DFT results

Within transition-state theory on optB88-vdW//r2SCAN+rVV10, the reaction [C4H11O3Si]* + Mo(CO)6 → [C4H11O3Si]Mo(CO)5* + CO at a full inhibitor layer of butyltrihydroxysilane (bound by Si(nBu)(OH)3 + NH2* → SiC4H11O3* + NH3; 3.4 per nm²), less one molecule per cell, on NH2/NH-terminated amorphous Si3N4 (4.3 NH2/nm², 4.3 NH/nm²) (1.16 nm² cell, gas at 10 Pa) (remark: not checked against measurements; its edge-sharing tetrahedra may be unusually reactive; one patch of a glass that a learned potential made; the reference layer relaxed to a lower form; the separated products may be too high; the slab has a lower form; with estimated vibrations) is found to have a log10(k_des/s⁻¹) of the gaseous product at 250 °C of 12.5.

Within transition-state theory on r2SCAN+rVV10, the reaction O-H* + Ru(EtCp)2 → O-Ru(EtCp)* + EtCpH (Ru(EtCp)2 = bis(ethylcyclopentadienyl)ruthenium) at a full inhibitor layer of butyl(dimethylamino)dimethylsilane (bound by SiMe2(nBu)(NMe2) + H* → SiC6H15* + C2H7N; 0.7 per nm²) on amorphous SiO2 with a methylated surface, used as a model of SiOCH, having 2.8 Si-CH3 and 1.4 OH per square nanometer (1.45 nm² cell, gas at 10 Pa) (remark: not checked against measurements; one patch of a glass that a learned potential made; the slab may have a lower form; with estimated vibrations) is found to have a log10(k_des/s⁻¹) of the gaseous product at 250 °C of 4.5 and a log10 of the reactive sticking coefficient at 250 °C of -26.4.

The reaction C2H5O* → C2H4O + H* at a full inhibitor layer of ethanol (bound by EtOH → C2H5O* + ½ H2; 4.2 per nm²) on pristine Pt(111) (1.67 nm² cell) was studied in transition-state theory on r2SCAN+rVV10 (remark: this method missed its lab check on layers' densities and losses; other bonds change too), where its log10(k_des/s⁻¹) of the gaseous product at 250 °C equals 10.2.

Within transition-state theory on r2SCAN+rVV10, the reaction O-H* + HfCp2Me2 → O-Hf(C5H5)2Me* + CH4 (HfCp2Me2 = bis(cyclopentadienyl)dimethylhafnium) at a full inhibitor layer of (dimethylamino)trimethylsilane (bound by SiMe3(NMe2) + H* → SiC3H9* + C2H7N; 2.5 per nm²) on amorphous HfO2 surface with an OH density of 6.7 nm⁻² (1.19 nm² cell, gas at 10 Pa) (remark: not checked against measurements; one patch of a glass that a learned potential made; with estimated vibrations) is found to have a log10(k_des/s⁻¹) of the gaseous product at 250 °C of 12.5 and a log10 of the reactive sticking coefficient at 250 °C of -20.5.